Simulation summary

compound  space group  method  remark  energy of mixing from Sc3BiS6 and Sc3BiSe6 in the P21/m structure [meV/atom]
Bi2SSc6Se11  Pm, No. 6  r2SCANh  doubtful: it includes the strain energy of another functional's geometry  -3.351